Computed values

Compound & Space group & Case & Method & Formation enthalpy [eV per atom] & measured \\
\hline
InLa3O6 & No. 36 & - & r2SCAN & -3.2 & - \\
β-trizinc bis(orthophosphate) & - & - & r2SCAN & -2.1 & Zn3(PO4)2 (phase not stated): formation enthalpy -2899.5 kJ/mol (298 K) \\
Au3Sb(NO2)4(NO3)16 & P-1 & - & HSE06+D3 & -0.2 & - \\
BePd32 & No. 221 & nonmagnetic calculation & r2SCAN & 0.0 & - \\
O32RuSc8V7 & No. 5 & - & r2SCAN & -3.0 & - \\
NiO2Pt & No. 166 & - & r²SCAN+U & -0.9 & - \\
SmTe6Tl9 & No. 87 & - & r²SCAN+rVV10 & -0.6 & - \\
BNi4Pr & No. 191 & - & r2SCAN & -0.4 & - \\